Calculated properties

Al2 As1 Ga2 Sb3 (space group P-4m2)
functional: GGA-PBEsol
remark: without LO-TO splitting
highest optical phonon frequency at Γ: 345 cm⁻¹